Simulation summary

rutile SnO2, sulfur incorporated on the oxygen sublattice (SO), M_tot = 0 μ_B at q = +6, M_tot = 1 μ_B at q = +5, metastable state at q = +5 / DFT (r2SCAN) (remark: it has rearranged away from the named sites; one charge is never the lowest (negative U); the same atoms are lower as another defect; an unsure charge correction; from an extrapolated curve; such values missed their lab check) / lattice relaxation energy in charge state +5, starting from the relaxed structure of charge state +6: 1.74 eV / Huang–Rhys S of the final charge state +5 after a vertical transition at the geometry of charge state +6: 67
antiferrodistortive SrTiO3, chromium incorporated on the titanium sublattice (CrTi), total spin moment of 2 μB in the 0 charge state and 3 μB in the -1 charge state / hybrid DFT (HSE06) (remark: depends on the cell's size; may include a distortion of the host itself; such values missed their lab check) / lattice relaxation energy in charge state 0, starting from the relaxed structure of charge state -1: 1.04 eV / Huang–Rhys S of the final charge state 0 after a vertical transition at the geometry of charge state -1: 21 / ħω_eff, charge state q = 0, along the 0/-1 configuration coordinate: 42 meV / lattice relaxation energy in charge state -1, starting from the relaxed structure of charge state 0: 1.21 eV / Huang–Rhys S of the final charge state -1 after a vertical transition at the geometry of charge state 0: 24 / ħω_eff, charge state q = -1, along the 0/-1 configuration coordinate: 43 meV
baddeleyite-type HfO2, vacancy–magnesium defect pair (VO–MgHf), O site with 3 Hf ligands, mean bond length 2.08 Å, net spin moment 0 μB when the charge is +2 and 1 μB when it is +1 / hybrid DFT (HSE06) (remark: one charge is never the lowest (negative U); from an extrapolated curve; such values missed their lab check) / lattice relaxation energy in charge state +2, starting from the relaxed structure of charge state +1: 2.92 eV
HfZrO4 (Pc), rhodium incorporated on the hafnium sublattice (RhHf), M_tot = 0 μ_B at q = -3, M_tot = 1 μ_B at q = -4, metastable state at q = -3 / DFT (r2SCAN) (remark: it has rearranged away from the named sites; one charge is never the lowest (negative U); from an extrapolated curve; such values missed their lab check) / lattice relaxation energy in charge state -4, starting from the relaxed structure of charge state -3: 1.29 eV / Huang–Rhys S of the final charge state -4 after a vertical transition at the geometry of charge state -3: 50
beta-Ga2O3, phosphorus incorporated on the oxygen sublattice (PO), on the O site with 4 Ga neighbours at a mean 2.01 Å, and after taking an electron on the O site with 3 Ga neighbours at a mean 1.87 Å, net spin 0 μB at charge +7 and 1 μB at charge +6 / hybrid DFT (HSE06) (remark: it has rearranged away from the named sites; the same atoms are lower as another defect; one charge is never the lowest (negative U); an unsure charge correction; from an extrapolated curve; such values missed their lab check) / lattice relaxation energy in charge state +6, starting from the relaxed structure of charge state +7: 2.43 eV
cubic InP (F-43m), titanium incorporated on the indium sublattice (TiIn), total spin moment of 0 μB in the +1 charge state and 1 μB in the 0 charge state / hybrid DFT (HSE06) (remark: such values missed their lab check) / lattice relaxation energy in charge state +1, starting from the relaxed structure of charge state 0: 0.20 eV / Huang–Rhys S of the final charge state +1 after a vertical transition at the geometry of charge state 0: 7.4 / ħω_eff, charge state q = +1, along the +1/0 configuration coordinate: 25 meV / lattice relaxation energy in charge state 0, starting from the relaxed structure of charge state +1: 0.20 eV / Huang–Rhys S of the final charge state 0 after a vertical transition at the geometry of charge state +1: 7.4 / ħω_eff, charge state q = 0, along the +1/0 configuration coordinate: 25 meV
β-Si3N4 (P63/m), C on Si's site next to a vacancy of N, on the N site with 3 Si neighbours at a mean 1.73 Å, net spin 1 μB at charge 0 and 0 μB at charge -1, in a metastable form at charge -1 / HISS (remark: such values missed their lab check) / lattice relaxation energy in charge state 0, starting from the relaxed structure of charge state -1: 1.51 eV / Huang–Rhys S of the final charge state 0 after a vertical transition at the geometry of charge state -1: 26 / ħω_eff, charge state q = 0, along the 0/-1 configuration coordinate: 52 meV / lattice relaxation energy in charge state -1, starting from the relaxed structure of charge state 0: 1.27 eV / Huang–Rhys S of the final charge state -1 after a vertical transition at the geometry of charge state 0: 18 / ħω_eff, charge state q = -1, along the 0/-1 configuration coordinate: 64 meV
anatase TiO2, nitrogen incorporated on the oxygen sublattice (NO), M_tot = 1 μ_B at q = +2, M_tot = 0 μ_B at q = +1, metastable state at q = +2 / HISS (remark: one charge is never the lowest (negative U); such values missed their lab check) / lattice relaxation energy in charge state +2, starting from the relaxed structure of charge state +1: 1.47 eV / Huang–Rhys S of the final charge state +2 after a vertical transition at the geometry of charge state +1: 38 / ħω_eff, charge state q = +2, along the +2/+1 configuration coordinate: 35 meV / lattice relaxation energy in charge state +1, starting from the relaxed structure of charge state +2: 1.39 eV / Huang–Rhys S of the final charge state +1 after a vertical transition at the geometry of charge state +2: 35 / ħω_eff, charge state q = +1, along the +2/+1 configuration coordinate: 35 meV
cubic Y2O3 (Ia-3), F on O's site, net spin 0 μB at charge +1 and 1 μB at charge 0 / DD-r2SCAN (remark: such values missed their lab check) / lattice relaxation energy in charge state +1, starting from the relaxed structure of charge state 0: 1.45 eV / Huang–Rhys S of the final charge state +1 after a vertical transition at the geometry of charge state 0: 38 / ħω_eff, charge state q = +1, along the +1/0 configuration coordinate: 34 meV / ħω_eff, charge state q = 0, along the +1/0 configuration coordinate: 34 meV
alpha-quartz SiO2 (P3221), phosphorus–carbon defect pair (PSi–CO), total spin moment of 2 μB in the +1 charge state and 1 μB in the 0 charge state / hybrid DFT (HSE06) (remark: such values missed their lab check) / lattice relaxation energy in charge state +1, starting from the relaxed structure of charge state 0: 1.33 eV / Huang–Rhys S of the final charge state +1 after a vertical transition at the geometry of charge state 0: 23 / ħω_eff, charge state q = +1, along the +1/0 configuration coordinate: 49 meV / lattice relaxation energy in charge state 0, starting from the relaxed structure of charge state +1: 1.38 eV / Huang–Rhys S of the final charge state 0 after a vertical transition at the geometry of charge state +1: 23 / ħω_eff, charge state q = 0, along the +1/0 configuration coordinate: 50 meV
wurtzite AlN (P63mc), vacancy–silicon defect pair (VN–SiAl), total spin moment of 0 μB in the -2 charge state and 1 μB in the -3 charge state / DD-r2SCAN (remark: one charge is never the lowest (negative U); such values missed their lab check) / lattice relaxation energy in charge state -2, starting from the relaxed structure of charge state -3: 1.07 eV / lattice relaxation energy in charge state -3, starting from the relaxed structure of charge state -2: 1.26 eV
wurtzite GaN (P63mc), F on N's site next to S on N's site, net spin 0 μB at charge +3 and 1 μB at charge +2, in a metastable form at charge +3 / hybrid DFT (HSE06) (remark: one charge is never the lowest (negative U); the pair isn't bound at some charges; such values missed their lab check) / lattice relaxation energy in charge state +3, starting from the relaxed structure of charge state +2: 1.46 eV